WS2 with Ta impurities at 10^19.3 cm⁻³, grown at 900 °C under conditions corresponding to 0 on a scale from anion-poor (0) to anion-rich (1) by VASP (PBEsol with hybrid band edges) (remark: in holes, at the solubility limit) → log10 doping limit (cm⁻³) 19.92
GaAs with Be impurities at 10^18.45 cm⁻³, grown at 660 °C under conditions corresponding to 0.52 on a scale from anion-poor (0) to anion-rich (1) by HSE (33% exact exchange) defect energies in mass action (remark: in holes, at the solubility limit) → log10 doping limit (cm⁻³) 19.73
crystal of SnS with lithium doping of 10^19 per cm³, thermally annealed at 275 °C following 400 °C growth at anion share 1 under hydrogen at 10^−2.5 bar by HSE (33% exact exchange) defect energies in mass action (remark: hydrogen from H2 or its compound with the anion, whichever gives it the lower chemical potential; in holes, at the solubility limit) → log10 doping limit (cm⁻³) 19.68
SiC (polytype 4H, dopant Al, dopant concentration 10^20.7/cm³, growth temp. 2200 °C, anion share 1) by HSE06 defect energies in mass action (remark: in holes, at the solubility limit) → log10 doping limit (cm⁻³) 19.38
SnSe, doped with 10^18.8 cm⁻³ Tl, grown at 400 °C with anion share 1 by VASP (PBEsol with hybrid band edges) (remark: in holes, at the solubility limit) → log10 doping limit (cm⁻³) 20.25
ZnTe with Li impurities at 10^19 cm⁻³, grown at 900 °C under conditions corresponding to 1 on a scale from anion-poor (0) to anion-rich (1) by HSE (33% exact exchange) defect and phase energies in mass action (remark: in holes, at the solubility limit) → log10 doping limit (cm⁻³) 19.58